Q: What does r2SCAN with HSE06 band edges give for interstitial O in BaAl4O7 (Pmn21) (in the growth that favours it most) (remark: further charges may be stable)?
A: The formation energy E_f of the defect with charge +1 for a Fermi level at the top of the valence band is 1.58 eV, the formation energy E_f of the defect with charge 0 for a Fermi level at the top of the valence band is 2.54 eV, the formation energy E_f of the defect with charge -1 for a Fermi level at the top of the valence band is 5.06 eV and the formation energy E_f of the defect with charge -2 for a Fermi level at the top of the valence band is 7.77 eV.